| Crystal | System | Functional | Remark | Result |
|---|---|---|---|---|
| indium gallium oxide (amorphous, 1 In per 5 Ga) | Ga atom (with a share of the trapped electrons; neighbours O at 1.90, 1.96 and 2.08 Å; nearest metal In at 2.66 Å; 1.69 Å from the defect) at an O vacancy holding one H (charge -1; as H on metal; the missing O was bonded to 1 In and 2 Ga; nearest metals Ga at 1.7 Å, In at 1.9 Å, Ga at 2.1 Å, Ga at 3.1 Å and Ga at 3.6 Å) | LAK on r2SCAN geometries | such values missed their lab check; a learned potential made the glass; metals trap two of the electrons, and in HSE06 such forms are almost never as stable as charge +1 | ⁷¹Ga quadrupolar coupling constant C_Q -39.4 MHz; asymmetry ηQ of the quadrupole coupling tensor 0.41 |
| gallium zinc oxide (amorphous, 2 Ga per 1 Zn) | Ga atom (bonded to 4 O; 3.58 Å from the defect) at an O vacancy with one H 3.0 Å away (charge -1; as H on metal; the missing O was bonded to 2 Ga and 2 Zn; the metals nearest to the vacant site are Ga at 1.1 Å, Ga at 1.7 Å, Zn at 2.5 Å, Ga at 3.2 Å and Zn at 3.4 Å) | HSE06 on r2SCAN geometries | such values missed their lab check; a learned potential made the glass; metals trap two of the electrons; includes a lasting rearrangement of the glass | ⁷¹Ga quadrupolar coupling constant C_Q 23.5 MHz |